Simulation summary

According to r2SCAN+rVV10, the etch step CH3F(g) → CH3 (on 1 As) + F (on 1 In) (CH3F breaking its C-F bond) on bare InAs(110) slab (A_cell = 1.57 nm²) has a F-C distance at the transition state (a bond that the reaction breaks) of 1.84 Å and a lower bound on the transition state's imaginary frequency of 480 cm-1.
At the r2SCAN+rVV10 level, the etch step CH3F(g) → CH3 (on 1 Ni) + F (on 1 Ni) (CH3F breaking its C-F bond) on bare NiO(100) (1.38 nm² cell) (remark: no Hubbard U) shows a F-C distance at the transition state (a bond that the reaction breaks) of 2.24 Å and a lower bound on the transition state's imaginary frequency of 346 cm-1.
According to r2SCAN+rVV10, the etch step CH2F2(g) → CH2F (on 1 Ge) + F (on 1 Ge) (CH2F2 breaking its C-F bond) on bare Ge(111), with adatoms and rest atoms (2×2) (1.66 nm² cell) has a F-C distance at the transition state (a bond that the reaction breaks) of 1.87 Å and a lower bound on the transition state's imaginary frequency of 484 cm-1.